We ran r²SCAN on wurtzite AlN with Y on 33.3% of the cation sites ((0001) film at 0% biaxial strain, one quasi-random Al32Y16N48 cell, single domain) (remark: the same calculation in r2SCAN+rVV10 missed its lab check) and found that its d33,f (clamped film, out-of-plane) is 9.01 pm/V.
When gadolinium-doped ZrO2 in the polar Pca2_1 phase, Gd on 6.25% of cation sites with compensating V_O on 1.56% of O sites (biaxially strained (+1%) (001) film, one Zr30Gd2O63 special quasi-random supercell, monodomain state, direction 1 the long axis and direction 3 the polar axis, with P measured from fluorite) is calculated with LDA (remark: not checked against measurements), the d33,f (clamped film, out-of-plane) is -4.67 pm/V.